Computed values

(112)[1-10] symmetrical tilt grain boundary in TiO2 with the rutile structure
functional: r²SCAN
remark: not checked against measurements; may depend on the cell's size
σGB (grain boundary energy): 0.816 J m-2
excess volume per unit area: 0.18 angstrom

Σ5 (210)[001] symmetric tilt grain boundary in C11b MoSi2
functional: RPBE
remark: not checked against measurements
σGB (grain boundary energy): 1.555 J m-2

Σ9 (114)[1-10] symmetric tilt grain boundary in bcc Fe
functional: PBEsol
remark: the same calculation in r2SCAN missed its lab check
σGB (grain boundary energy): 1.666 J m-2

Σ37 (610)[001] symmetric tilt grain boundary in CsCl-type IrAl
functional: RPBE
remark: not checked against measurements
σGB (grain boundary energy): 1.094 J m-2

Σ3 (11 11 -4)/(1 1 16) [1-10] asymmetric tilt GB in bcc W
functional: PBEsol
remark: the same calculation in r2SCAN missed its lab check
σGB (grain boundary energy): 1.803 J m-2

Sigma 17 (530)[001] symmetric tilt CSL boundary in niobium (BCC)
functional: RPBE
remark: the same calculation in r2SCAN missed its lab check; may depend on the cell's size
σGB (grain boundary energy): 1.053 J m-2

Σ89 (850)[001] symmetric tilt grain boundary in fcc Cu
functional: PBEsol
remark: the same calculation in r2SCAN missed its lab check
σGB (grain boundary energy): 0.951 J m-2

Σ49 (853)[-111] symmetric tilt grain boundary in fcc Ir
functional: r²SCAN
remark: this method missed its lab check
grain boundary formation energy: 1.638 J m-2
excess volume per unit area: 0.30 angstrom